| compound | symmetry | system | functional | median mean free path of heat-carrying phonons [nm] | median speed of heat-carrying phonons [km s⁻¹] | median lifetime of heat-carrying phonons [ps] |
|---|---|---|---|---|---|---|
| SrBe3O4 | P-62c | T/K = 300 | r2SCAN meta-GGA | 10 | 3.9 | 2.6 |
| GaCrGeO6 | P42nm | T/K = 600 | r²SCAN+U | 11 | 4.3 | 2.0 |
| LuY3O6 | C2 | at 600 K | r2SCAN meta-GGA | 59 | 3.1 | 17 |
| InPO4 | Pnma | T/K = 300 | r2SCAN meta-GGA | 33 | 3.0 | 11 |
| black ZnP2 | - | T/K = 300 | r2SCAN meta-GGA | 350 | 3.1 | 98 |
| Ca2LaTaN4 | Pmn21 | T/K = 600 | r2SCAN meta-GGA | 31 | 2.7 | 12 |
| AgCdAlTe3 | Cm | T/K = 300 | r²SCAN+rVV10 | 55 | 1.6 | 32 |
| ordered Mg0.5Zn0.5S | Cm | T/K = 600 | r2SCAN meta-GGA | 56 | 3.0 | 18 |
| Ca5P8 | C2/m | T/K = 600 | r2SCAN meta-GGA | 14 | 3.3 | 3.4 |
| Sr2ScGaSe5 | Cmc21 | T/K = 300 | r²SCAN+rVV10 | 20 | 1.9 | 9.3 |
| Cu2InGaSe4 | I-42m | T/K = 300 | r2SCAN meta-GGA | 210 | 2.3 | 87 |
| CaNbSbO6 | P-31c | T/K = 600 | r2SCAN meta-GGA | 13 | 3.0 | 4.0 |
| ScOCl | Pmmn | T/K = 600 | r²SCAN+rVV10 | 4.7 | 3.4 | 1.5 |
| Sm2ZrS5 | Pnma | T/K = 600 | r2SCAN meta-GGA | 23 | 2.7 | 6.6 |
| SrFe2O4 | P21/m | T/K = 600 | r²SCAN+U | 18 | 3.2 | 5.1 |
| CaMn3O(PO4)3 | P21/m | at 600 K | r²SCAN+U | 1.2 | 2.6 | 0.56 |
| Ac2BiIrO8 | P-1 | T/K = 300 | r2SCAN meta-GGA | 47 | 2.3 | 20 |
| GdPS4 | I41/acd | T/K = 600 | r2SCAN meta-GGA | 37 | 2.3 | 12 |
| Mn2VO3(PO4) | Cm | at 300 K | r²SCAN+U | 13 | 3.1 | 3.6 |
| La2Cl5 | P21/m | T/K = 600 | r²SCAN+rVV10 | 14 | 2.0 | 5.6 |
| ZnIn2SnP4 | I-42m | at 300 K | r2SCAN meta-GGA | 450 | 2.5 | 170 |
| NiCo2F6 | P42/mnm | T/K = 600 | r²SCAN+U | 9.3 | 3.0 | 2.7 |
| ordered Cd0.5Zn0.5O | P-4m2 | T/K = 300 | r2SCAN meta-GGA | 42 | 2.3 | 18 |
| Ba2FeInO5 | Imma | T/K = 300 | r²SCAN+U | 15 | 2.5 | 5.7 |
| BiInS | C2/m | T/K = 600 | r²SCAN+rVV10 | 17 | 1.2 | 13 |
| ZnBeSe2 | I-42d | T/K = 600 | r2SCAN meta-GGA | 70 | 2.6 | 26 |
| In3AsSe3 | Pmn21 | T/K = 300 | r²SCAN+rVV10 | 22 | 1.4 | 17 |
| SrGaAlTe4 | P4/nbm | at 600 K | r²SCAN+rVV10 | 19 | 1.8 | 8.7 |
| Sr2Hf7O16 | R-3 | T/K = 600 | r2SCAN meta-GGA | 19 | 3.1 | 5.7 |
| BaLa2S4 | I-42d | T/K = 300 | r²SCAN+rVV10 | 30 | 2.3 | 11 |
| ZnSiAs2 | R3m | T/K = 300 | r2SCAN meta-GGA | 150 | 2.6 | 56 |
| InSbS | C2/m | T/K = 300 | r²SCAN+rVV10 | 39 | 1.5 | 25 |